Calculated properties

PtAg$_3$, (010)-oriented film, approximately 8 Å thick, {110} in cubic notation by r²SCAN (remark: doubtful) -> near-Fermi-level density of states (DOS, window half-width ≈ 0.2 eV) 0.209 states/eV per atom
(11$\bar{2}$0)-oriented MnFe$_2$Co surface (P$\bar{6}$m2), 7.3 Å thick layer by GGA-PBEsol (remark: doubtful) -> near-Fermi-level density of states (DOS, window half-width ≈ 0.2 eV) 1.259 states/eV per atom, spin polarization ratio near the Fermi energy -2.40 %, highest spin magnetic moment among all atomic sites 2.625 μB